Computed values

Formula & Case & Theory & Remark & Work of separation (at the weakest cut) [J/m²] \\
\hline
the fcc Rh(111) / 7.1 H atoms per nm² / fcc Rh(111) junction & listed from the bottom up, close-packed rows parallel, the two leads aligned & PBEsol & the same calculation in r2SCAN missed its lab check; an idealized interface & 3.98 \\